Computed values

The reaction O-H* + ZnEt2 → O-ZnEt* + C2H6 (first ligand exchange) on monoclinic HfO2(-111), hydroxylated with 2.3 nm⁻² terminal OH, 2.3 nm⁻² bridging OH and 2.3 nm⁻² H2O (1.31 nm² supercell) was studied in r2SCAN+rVV10 (remark: other bonds change too), where its Bader atomic charge Q(H) of the reacting atom in the transition-state structure equals 0.47 e, its Bader atomic charge Q(Zn) of the reacting atom in the transition-state structure equals 1.08 e and its Bader atomic charge Q(C) of the reacting atom in the transition-state structure equals -0.40 e.
The reaction O-H* + Ti(OEt)4 → O-Ti(OEt)3* + EtOH (first ligand exchange) on (101) face of α-cristobalite (SiO2) bearing 4.9 single silanols (≡Si–OH) per square nanometre (cell area 1.63 nm²) was studied in r2SCAN+rVV10 (remark: charges from the smooth valence density), where its effective Bader charge at the TS geometry of the H atom taking part in the reaction equals 0.64 e and its effective Bader charge at the TS geometry of the Ti atom taking part in the reaction equals 2.28 e.